Q: What does transition-state theory on RPBE with r2SCAN+rVV10's prefactor give for a N adatom on Ir(100) (remark: the same calculation in r2SCAN+rVV10 missed its lab check on barriers)?
A: The rate per path of hopping in the easiest direction (25 °C) is 2.8e+09 s⁻¹, the rate per path of hopping in the easiest direction (100 °C) is 1.2e+10 s⁻¹ and the rate per path of hopping in the easiest direction (250 °C) is 5.8e+10 s⁻¹.

Q: What does transition-state theory on PBEsol with r2SCAN+rVV10's prefactor give for a single W adatom on Mo(110) with Ga in a quarter of its top layer (remark: not checked against measurements; the added element's arrangement is assumed)?
A: The rate per path of hopping in the easiest direction (25 °C) is 8.8e-15 s⁻¹, the rate per path of hopping in the easiest direction (100 °C) is 1.7e-09 s⁻¹, the rate per path of hopping in the easiest direction (250 °C) is 0.0017 s⁻¹ and the rate per path of hopping in the easiest direction (400 °C) is 3.6 s⁻¹.

Task: estimate the transition-state theory on RPBE with r2SCAN+rVV10's prefactor result for a single Cu atom adsorbed on a pseudomorphic Ru bilayer on Pt(111) (remark: not checked against measurements; the added element's arrangement is assumed).
Answer: rate per path of hopping in the easiest direction (25 °C) 5.2e+10 s⁻¹ and rate per path of hopping in the easiest direction (100 °C) 1.1e+11 s⁻¹

Q: What does transition-state theory on rev-vdW-DF2 with r2SCAN+rVV10's prefactor give for a single H adatom on the bare W termination of WC(0001) (remark: the same calculation in r2SCAN+rVV10 missed its lab check on barriers)?
A: The rate per path of hopping in the easiest direction (25 °C) is 2.7e+07 s⁻¹, the rate per path of hopping in the easiest direction (100 °C) is 3.9e+08 s⁻¹, the rate per path of hopping in the easiest direction (250 °C) is 8.8e+09 s⁻¹ and the rate per path of hopping in the easiest direction (400 °C) is 5e+10 s⁻¹.

Task: estimate the transition-state theory on r2SCAN+rVV10 result for a Pd adatom on Cu(100) (remark: this method missed its lab check on barriers).
Answer: rate per path of hopping in the easiest direction (25 °C) 0.89 s⁻¹, rate per path of hopping in the easiest direction (100 °C) 290 s⁻¹, rate per path of hopping in the easiest direction (250 °C) 220000 s⁻¹ and rate per path of hopping in the easiest direction (400 °C) 8.6e+06 s⁻¹

Q: What does transition-state theory on PBEsol give for Sn₁ on H-passivated diamond(111) (one H per top C atom) (remark: the same calculation in r2SCAN+rVV10 missed its lab check on barriers; the prefactor is assumed, and may be tenfold off; only a scale, as the barrier is under 3 kT)?
A: The rate per path of hopping in the easiest direction (25 °C) is 3.6e+12 s⁻¹, the rate per path of hopping in the easiest direction (100 °C) is 5e+12 s⁻¹, the rate per path of hopping in the easiest direction (250 °C) is 8e+12 s⁻¹ and the rate per path of hopping in the easiest direction (400 °C) is 1.1e+13 s⁻¹.

Q: What does transition-state theory on RPBE with r2SCAN+rVV10's prefactor give for a single W atom adsorbed on a pseudomorphic Nb bilayer on Ta(110) (remark: not checked against measurements; the added element's arrangement is assumed)?
A: The rate per path of hopping in the easiest direction (25 °C) is 8700 s⁻¹, the rate per path of hopping in the easiest direction (100 °C) is 390000 s⁻¹, the rate per path of hopping in the easiest direction (250 °C) is 3.1e+07 s⁻¹ and the rate per path of hopping in the easiest direction (400 °C) is 3.4e+08 s⁻¹.

Task: estimate the transition-state theory on r2SCAN+rVV10 result for a single Re atom adsorbed on monolayer 1T-ZrS$_{2}$ (remark: this method missed its lab check on barriers; the prefactor is assumed, and may be tenfold off).
Answer: rate per path of hopping in the easiest direction (25 °C) 0.32 s⁻¹, rate per path of hopping in the easiest direction (100 °C) 190 s⁻¹, rate per path of hopping in the easiest direction (250 °C) 290000 s⁻¹ and rate per path of hopping in the easiest direction (400 °C) 1.8e+07 s⁻¹

Task: estimate the transition-state theory on RPBE with PBEsol's prefactor result for a single Bi adatom on Pd(111) (remark: the same calculation in r2SCAN+rVV10 missed its lab check on barriers; the slab's magnetism may be an artefact).
Answer: rate per path of hopping in the easiest direction (25 °C) 2.6e+10 s⁻¹ and rate per path of hopping in the easiest direction (100 °C) 6e+10 s⁻¹